Computed values

With GGA-PBE, we obtain for the (100) facet of zirconium nickel germanide (ZrNiGe2) [Pmn2_1, orthorhombic] (3.9 Å slab) a surface energy σ of 1.16 J/m². With GGA-PBEsol, we obtain for Sr5Al9 [R-3m] a near-Fermi-level density of states (DOS, window half-width ≈ 0.4 eV) of 0.461 states/eV per atom. With rSCAN, we obtain for Ga4TeSeS2 [Pm] a hole effective mass (harmonic mean over directions) of 0.762 mₑ. Calculations on As4Sb4Se5STe6 [P-1, triclinic] with PBE+D3(BJ) yield a formation energy per atom of -0.11 eV atom⁻¹.